DFT results

CH₂CHCCH* on the Si-terminated hexagonal MoSi₂(10-11) surface was studied in rev-vdW-DF2, where its closest C(ads)–Si(surf) contact equals 1.88 Å, its closest C(ads)–Mo(surf) contact equals 2.30 Å, its C-H bond length of the adsorbed species equals 1.10 Å and its length of the longest C-C bond within the adsorbed species equals 1.52 Å. Within rev-vdW-DF2, CHCHCHCCH/RhSi(011) (MnP-type, Si-terminated, axes b < a < c) is found to have a closest C(ads)–Si(surf) contact of 1.85 Å, a closest C(ads)–Rh(surf) contact of 2.22 Å, a max. C-H bond length (adsorbate) of 1.11 Å and a length of the longest C-C bond within the adsorbed species of 1.50 Å. Within rev-vdW-DF2, Ni(iPr-dad)2 adsorbed on Ni/Si-terminated NiSi(111) (iPr-dad: 1,4-diisopropyl-1,4-diazabutadiene) is found to have a closest C(ads)–Si(surf) contact of 2.04 Å, a closest N(ads)–Si(surf) contact of 1.86 Å, a length of the longest C-C bond within the adsorbed species of 1.54 Å, a max. Ni-N bond length (adsorbate) of 2.12 Å and a max. C-N bond length (adsorbate) of 1.52 Å. CH₃NCH adsorbed on the (110) facet of Mo₃Si with Si as the terminating layer was studied in rev-vdW-DF2, where its closest C(ads)–Si(surf) contact equals 2.05 Å, its closest C(ads)–Mo(surf) contact equals 2.13 Å, its closest N(ads)–Si(surf) contact equals 1.93 Å, its closest N(ads)–Mo(surf) contact equals 2.18 Å, its C-H bond length of the adsorbed species equals 1.10 Å and its max. C-N bond length (adsorbate) equals 1.47 Å. Within rev-vdW-DF2, the CH₂NH₂ adsorbate on the Co/Si-terminated CoSi₂(110) facet is found to have a closest C(ads)–Si(surf) contact of 1.94 Å, a closest N(ads)–Si(surf) contact of 1.98 Å, a C-H bond length of the adsorbed species of 1.10 Å, a C-N bond length of the adsorbed species of 1.49 Å and a max. N-H bond length (adsorbate) of 1.04 Å. Within rev-vdW-DF2, adsorbed cyclo[C(CH₂CH₃)CH₂CH₂CH₂CH₂] on the Si-terminated IrSi(011) surface (axes b < a < c) is found to have a closest C(ads)–Si(surf) contact of 1.96 Å and a length of the longest C-C bond within the adsorbed species of 1.57 Å. Within rev-vdW-DF2, CHOH adspecies on the Si termination of C54 TiSi₂(111) is found to have a closest C(ads)–Si(surf) contact of 1.82 Å, a closest C(ads)–Ti(surf) contact of 2.25 Å, a closest O(ads)–Ti(surf) contact of 2.27 Å, a C-H bond length of the adsorbed species of 1.09 Å, a C-O bond length of the adsorbed species of 1.42 Å and an O-H bond length of the adsorbed species of 0.98 Å. Within rev-vdW-DF2, CH₃CH₂CH₂CH₂ adsorbed on the (10-12) facet of NbSi₂ with Si as the terminating layer is found to have a closest C(ads)–Si(surf) contact of 1.93 Å, a closest C(ads)–Nb(surf) contact of 2.69 Å, a closest H(ads)–Nb(surf) contact of 2.14 Å and a length of the longest C-C bond within the adsorbed species of 1.54 Å. Within rev-vdW-DF2, CHCC adsorbed on the (10-12) facet of TaSi₂ with Si as the terminating layer (remark: the surface itself rearranges) is found to have a closest C(ads)–Si(surf) contact of 1.82 Å, a closest C(ads)–Ta(surf) contact of 2.27 Å, a length of the longest C-C bond within the adsorbed species of 1.41 Å and a C-H bond length of the adsorbed species of 1.10 Å. Within r²SCAN+rVV10, CO adsorbed on the clean β-Si₃N₄(0001) surface (coverage 0.67 per nm², intact) (remark: the surface is metastable, as it has a lower form) is found to have a shortest bond length between an C atom of the adsorbate and an Si atom of the surface of 2.17 Å, a shortest bond length between an O atom of the adsorbate and an Si atom of the surface of 1.80 Å, a shortest bond length between an C atom of the adsorbate and an N atom of the surface of 1.33 Å and a largest change in C-O bond length on adsorption of 0.214 Å. Within rev-vdW-DF2, C₂H₂ on (010)-oriented ScSi with a mixed Sc/Si terminating layer (crystal axes chosen so that c < a < b) (remark: the program warned about an electronic state) is found to have a closest C(ads)–Si(surf) contact of 1.93 Å, a closest C(ads)–Sc(surf) contact of 2.36 Å, a C-H bond length of the adsorbed species of 1.10 Å and a C-C bond length of the adsorbed species of 1.45 Å. CH2CHC adsorbed on Co/Si-terminated CoSi(100) precovered with 9.4 SiCl per nm² (1.17 nm² cell) was studied in rev-vdW-DF2 (remark: the layer rearranges into a higher form than its reference, and a lower one may exist), where its closest C(ads)–Si(surf) contact equals 1.84 Å, its closest C(ads)–Co(surf) contact equals 2.16 Å, its length of the longest C-C bond within the adsorbed species equals 1.47 Å and its C-H bond length of the adsorbed species equals 1.09 Å. Within rev-vdW-DF2, MeCp adsorbed on Si-terminated PtSi(011) (axes b < a < c) is found to have a closest C(ads)–Si(surf) contact of 1.94 Å, a closest C(ads)–Pt(surf) contact of 2.29 Å and a length of the longest C-C bond within the adsorbed species of 1.53 Å. Within rev-vdW-DF2, CH2CHN(CH2)CH2 adsorbed on Si-terminated NiSi2(111) is found to have a closest C(ads)–Si(surf) contact of 1.99 Å, a C-C bond length of the adsorbed species of 1.43 Å and a max. C-N bond length (adsorbate) of 1.47 Å. Within rev-vdW-DF2, HCN adsorbed on the Si-terminated TiSi(210) surface (b < c < a) is found to have a closest C(ads)–Si(surf) contact of 1.99 Å, a closest C(ads)–Ti(surf) contact of 2.18 Å, a closest N(ads)–Si(surf) contact of 1.76 Å, a closest N(ads)–Ti(surf) contact of 2.11 Å, a C-H bond length of the adsorbed species of 1.10 Å and a C-N bond length of the adsorbed species of 1.37 Å. CH3CH adsorbed on Si-terminated ZrSi2(021) (axes c < a < b) was studied in rev-vdW-DF2, where its closest C(ads)–Si(surf) contact equals 1.83 Å, its closest C(ads)–Zr(surf) contact equals 2.42 Å, its C-H bond length of the adsorbed species equals 1.10 Å and its C-C bond length of the adsorbed species equals 1.52 Å. Within r²SCAN+rVV10, 1,3-dimethylimidazol-2-ylidene adsorbed on amorphous SiO2 with 4.1 F per nm² (coverage 0.69 per nm², intact) (remark: one small patch, and a learned potential made the glass; the surface is metastable, as it has a lower form) is found to have a shortest bond length between an C atom of the adsorbate and an Si atom of the surface of 2.01 Å and a largest change in C-N bond length on adsorption of 0.011 Å. Within rev-vdW-DF2, CH₂NH on Si-terminated tetragonal WSi₂(112) is found to have a closest C(ads)–Si(surf) contact of 1.93 Å, a closest N(ads)–Si(surf) contact of 1.75 Å, a C-H bond length of the adsorbed species of 1.10 Å, a C-N bond length of the adsorbed species of 1.47 Å and a N-H bond length of the adsorbed species of 1.02 Å. CHOH adsorbed on Ni-terminated δ-Ni2Si(100) (axes b < a < c) was studied in rev-vdW-DF2, where its closest C(ads)–Si(surf) contact equals 1.93 Å, its closest C(ads)–Ni(surf) contact equals 2.01 Å, its C-H bond length of the adsorbed species equals 1.10 Å, its C-O bond length of the adsorbed species equals 1.36 Å and its O-H bond length of the adsorbed species equals 0.99 Å. CHCHCHCHCHC on CsCl-type RuSi(110) terminated by both Ru and Si was studied in rev-vdW-DF2, where its closest C(ads)–Si(surf) contact equals 1.80 Å, its closest C(ads)–Ru(surf) contact equals 2.09 Å, its closest H(ads)–Ru(surf) contact equals 1.94 Å, its length of the longest C-C bond within the adsorbed species equals 1.48 Å and its C-H bond length of the adsorbed species equals 1.16 Å.